Calculated properties

Formula & Symmetry & Functional & Product of resistivity and electron mean free path along the least favourable axis [×10⁻¹⁶ Ω m²] \\
\hline
Ir₂ThZn₂ & P4/mmm & DFT-r2SCAN & 23.8 \\
Ba₂In₁₂Pt₇ & P6̄ & DFT-r2SCAN & 44.9 \\